Simulation summary

Task: estimate the rev-vdW-DF2 result for NbMoTe₄ in P6̄m2.
Answer: near-Fermi-level density of states (DOS, window half-width ≈ 0.4 eV) 0.463 states/eV per atom

Task: estimate the MS2 result for Fe in Cmcm (under +1.5% of biaxial strain in the (10-10) plane) (remark: doubtful).
Answer: near-Fermi-level density of states (DOS, window half-width ≈ 0.4 eV) 1.350 states/eV per atom

Q: What does DFT-PBEsol give for the neutral C vacancy (V(C)) in TiC in P6₃/mmc (32-atom cell)?
A: The near-Fermi-level density of states (DOS, window half-width ≈ 0.4 eV) is 0.234 states/eV per atom.

Task: estimate the DFT (LDA) result for the neutral C vacancy (V(C)) in Zr₃CN in R3c (30-atom cell).
Answer: near-Fermi-level density of states (DOS, window half-width ≈ 0.4 eV) 0.662 states/eV per atom

Q: What does PW91 give for IrNbSi in Pnma?
A: The near-Fermi-level density of states (DOS, window half-width ≈ 0.4 eV) is 0.391 states/eV per atom.

Q: What does rSCAN give for a substitutional Sb impurity at the Te site (Sb(Te)) in PtTe in R3̄m (12.5% Sb)?
A: The near-Fermi-level density of states (DOS, window half-width ≈ 0.4 eV) is 0.431 states/eV per atom.

Task: estimate the DFT-PBEsol result for rock salt HfN.
Answer: near-Fermi-level density of states (DOS, window half-width ≈ 0.4 eV) 0.315 states/eV per atom

Q: What does PW91 give for HfVO4 in Pmc21?
A: The near-Fermi-level density of states (DOS, window half-width ≈ 0.4 eV) is 0.212 states/eV per atom, the spin polarization ratio near the Fermi energy is 79.17 % and the largest on-site spin moment is 0.986 Bohr magnetons.